Calculated properties

Task: estimate the GGA-PBEsol result for Sr2Ca2Mg2As3P (Cm).
Answer: longitudinal wave velocity of the polycrystalline aggregate 4.838 km/s, transverse acoustic velocity v_T in polycrystalline form 2.890 km/s and Debye temperature (elastic) 324.2 K

Q: What does GGA-PBEsol give for Al2 Cu2 S3 Se1 (C2)?
A: The longitudinal wave velocity of the polycrystalline aggregate is 5.796 km/s, the transverse acoustic velocity v_T in polycrystalline form is 2.957 km/s and the Debye temperature (elastic) is 371.0 K.

Task: estimate the GGA-PBEsol result for B2 Cu1 Hf2 (Cmmm).
Answer: longitudinal wave velocity of the polycrystalline aggregate 5.395 km/s, transverse acoustic velocity v_T in polycrystalline form 3.150 km/s and Debye temperature (elastic) 449.0 K

Task: estimate the GGA-PBEsol result for Al2 Fe1 Mn1 (P4/mmm).
Answer: longitudinal wave velocity of the polycrystalline aggregate 7.358 km/s, transverse acoustic velocity v_T in polycrystalline form 4.302 km/s and Debye temperature (elastic) 620.1 K